Calculated properties

We ran DFT-r2SCAN on the (110) surface of TiRh4Al5 in P4/mmm (8.3 Å film) and found that its surface energy σ is 2.00 J m-2.

When the (001) Nb10Mo surface in C2/m, monoclinic (d_slab = 18.5 Å) is calculated with MACE-MPA-0 (machine-learned potential), the surface energy σ is 2.50 J m-2.

When the (100) VRh2Ga surface in I4/mmm, tetragonal (d_slab = 3.9 Å) is calculated with MACE-MPA-0 (machine-learned potential), the surface energy σ is 1.88 J m-2.

When the (110) Ru2Co3 surface in Immm, orthorhombic (d_slab = 8.4 Å) is calculated with r²SCAN+rVV10 (remark: doubtful: it includes the strain energy of another functional's geometry), the surface energy σ is 2.65 J m-2.

When the (101) HfTi2Al4 surface in I4/mmm, tetragonal (d_slab = 4.1 Å) is calculated with PET-OMAD-S (machine-learned potential), the surface energy σ is 1.79 J m-2.

When the (11-20) SrHfB2C2 surface in P-3m1, trigonal (d_slab = 4.4 Å) is calculated with PET-MAD-S 1.6 (machine-learned potential), the surface energy σ is 1.19 J m-2.

We ran DFT-PBEsol on the (10-11) Mn3Fe surface in P63/mmc, hexagonal (d_slab = 11.5 Å) and found that its surface energy σ is 3.77 J m-2.

When the (010) TaNbMnB4 surface in Imm2, orthorhombic (d_slab = 6.4 Å) is calculated with DFT-HSE06 (remark: doubtful: it includes the strain energy of another functional's geometry), the surface energy σ is 3.56 J m-2.

We ran DFT-PBEsol on the (101) La5Zn4Al surface in P4/mmm, tetragonal (d_slab = 10.9 Å) and found that its surface energy σ is 1.14 J m-2.

When the (11-20) LuCuSi surface in P63/mmc, hexagonal (d_slab = 6.1 Å) is calculated with DFT-r2SCAN, the surface energy σ is 1.91 J m-2.

When the (100) WRhNi6 surface in I4/mmm, tetragonal (d_slab = 9.1 Å) is calculated with SevenNet-l3i5 (machine-learned potential), the surface energy σ is 2.15 J m-2.

When the (100) Ti5WGe2Si2 surface in Cmmm, orthorhombic (d_slab = 7.1 Å) is calculated with DFT-r2SCAN, the surface energy σ is 1.85 J m-2.

We ran r²SCAN+rVV10 on the (100) surface of MgLaPd2Al in P4/nmm (10.7 Å film) and found that its surface energy σ is 1.25 J m-2.

When the (110) TiIrPdCu surface in F-43m, cubic (d_slab = 4.3 Å) is calculated with DFT-HSE06 (remark: doubtful: it includes the strain energy of another functional's geometry), the surface energy σ is 1.96 J m-2.

When the (100) orthorhombic silver indium selenide surface (d_slab = 11.0 Å) is calculated with r²SCAN+rVV10, the surface energy σ is 0.43 J m-2.

We ran MS-B86bl on the (0001) TaAlSi surface in P3212, trigonal (d_slab = 9.0 Å) and found that its surface energy σ is 2.09 J m-2.

When the (0001) iridium surface in P63/mmc, hexagonal (d_slab = 4.4 Å) is calculated with r²SCAN+SOC, the surface energy σ is 2.41 J m-2.

We ran DFT-r2SCAN on the (001) orthorhombic perovskite yttrium scandate surface (d_slab = 5.4 Å) and found that its surface energy σ is 1.55 J m-2.

We ran r²SCAN+rVV10 on the (001) ZrNiGe surface in Pnma, orthorhombic (d_slab = 3.6 Å) and found that its surface energy σ is 2.36 J m-2.

We ran DFT-PBEsol on the (100) Pt2Ag5 surface in C2/m, monoclinic (d_slab = 8.9 Å) and found that its surface energy σ is 1.79 J m-2.

We ran SOGGA on the (101) Zr5Mo surface in P4/mmm, tetragonal (d_slab = 6.4 Å) (remark: doubtful: it includes the strain energy of another functional's geometry) and found that its surface energy σ is 2.03 J m-2.

We ran DFT-HSE06 on the (110) A15 tungsten surface (d_slab = 8.0 Å) (remark: doubtful: it includes the strain energy of another functional's geometry) and found that its surface energy σ is 4.08 J m-2. When W (Im-3m) is measured, the mean surface energy is 2.8 J/m² (solid-vapor surface).

When the (11-20) HfTeH2 surface in R3m, rhombohedral (d_slab = 10.6 Å) is calculated with DFT-HSE06, the surface energy σ is 0.59 J m-2.

We ran optPBE-vdW on the (100) HfRh2Al5 surface in I4/mmm, tetragonal (d_slab = 8.1 Å) (remark: doubtful: it includes the strain energy of another functional's geometry) and found that its surface energy σ is 1.85 J m-2.

We ran DFT-r2SCAN on the (10-10) Ti3Rh4Au surface in R-3m, rhombohedral (d_slab = 3.8 Å) and found that its surface energy σ is 2.09 J m-2.

We ran DFT-r2SCAN on the (11-20) surface of BaPdP in P-6m2 (6.2 Å film) and found that its surface energy σ is 0.88 J m-2.

When the (101) MgCoB surface in P4/nmm, tetragonal (d_slab = 11.9 Å) is calculated with DFT-r2SCAN, the surface energy σ is 2.10 J m-2.

When the (100) Cu2SiSe3 surface in Cmc21, orthorhombic (d_slab = 17.2 Å) is calculated with DFT-HSE06, the surface energy σ is 0.14 J m-2.

When the (110) MgY2Se3 surface in I4/mmm, tetragonal (d_slab = 11.2 Å) is calculated with PET-OMat-S (machine-learned potential), the surface energy σ is 0.41 J m-2.

We ran DFT-HSE06 on the (110) Rh5InAl4 surface in P4/mmm, tetragonal (d_slab = 8.4 Å) (remark: doubtful: it includes the strain energy of another functional's geometry) and found that its surface energy σ is 1.99 J m-2.

When the (100) RhPd2Cu5 surface in I4/mmm, tetragonal (d_slab = 3.8 Å) is calculated with PET-MAD-S 1.6 (machine-learned potential), the surface energy σ is 1.82 J m-2.

We ran DFT (LDA) on the (11-20) NiTeS2 surface in R-3m, rhombohedral (d_slab = 6.8 Å) (remark: doubtful: it includes the strain energy of another functional's geometry) and found that its surface energy σ is 0.62 J m-2.